[r2SCAN+rVV10] WZ indium phosphide (21-30): surface energy = 0.77 J m-2; vs experiment: InP (F-43m): surface energy 0.86 J/m² (single crystal, (110) face, indentation bend fracture)
[DFT (r2SCAN)] Ti2NbCo3 (space group Imma, no. 74): largest local moment = 1.52 μB, magnetization = 0.53 T, absolute value of the spin polarization at EF = 58 %, FM stabilisation energy against the most favourable competing order = 74 meV per magnetic atom
[DFT (PBEsol)] Zr3GeO8 (space group I-42m, no. 121), temperature: 300: phonon thermal conductivity κph in the best heat-conducting direction at 300 K (Boltzmann transport, PBEsol functional) = 4.64 W/(m·K), directionally averaged isotopically pure lattice thermal conductivity κ_lat at 300 K from the Boltzmann transport equation with the PBEsol functional = 4.36 W/(m·K), four-phonon scattering fraction for heat-carrying phonons at 300 K (BTE, PBEsol) = 8.3 %, MFP above which phonons contribute half of κL at 300 K from the Boltzmann transport equation with PBEsol = 10.6 nm, lattice thermal conductivity along the a axis at 300 K from the Boltzmann transport equation with the PBEsol functional = 4.64 W/(m·K), κL along b at 300 K (BTE, PBEsol) = 4.64 W/(m·K)
[DFT (r2SCAN)] monoclinic Ba2BiTaO6: ε∞ = 5.14, minimum optical phonon frequency at q = 0 = 56 cm^-1, highest Γ-point phonon frequency including LO–TO splitting = 774 cm^-1
[DFT (r2SCAN)] U2Ga3Al (space group P-6m2): magnetization M = 0.00 μB/atom
[hybrid DFT (HSE06)] Na3CoO3 (space group P-1): calculated minimum direct energy gap = 3.49 eV
[r2SCAN+rVV10] KSbP2S6 (space group P2_1, no. 4): formation energy from the elements = -0.58 eV per atom
[DFT (r2SCAN)] Fe3Ga2 (space group R-3m, no. 166): largest local moment = 2.42 μB, magnetization = 1.11 T, absolute value of the spin polarization at EF = 35 %, FM stabilisation energy against the most favourable competing order = 13 meV per magnetic atom
[r2SCAN+rVV10] Zr6CN3 (10-17) (space group R3, no. 146): surface energy = 2.52 J m-2
[HSE06 with spin-orbit coupling] Mg3MoN4 (space group Pmn21): n-region electron density-of-states mass mde = 5.37 m_e, calculated minimum direct gap minus fundamental gap = 0.07 eV
[DFT (r2SCAN)] Na2SnS3 (space group Cmc21): formation energy from the elements = -0.99 eV per atom
[DFT (r2SCAN)] ruthenarsenite (ruthenium arsenide): V/N = 15.2 Å³/atom